C8H8EuNO9 in P-1 | r²SCAN+rVV10 | energy separation between the spin-up and spin-down valence band maxima: 0.05 eV | E_CBM(opposite spin) − E_CBM: 2.88 eV
MgV3O(PO4)3 in P2_1 | r²SCAN+U | energy separation between the spin-up and spin-down valence band maxima: 1.94 eV | E_CBM(opposite spin) − E_CBM: 1.57 eV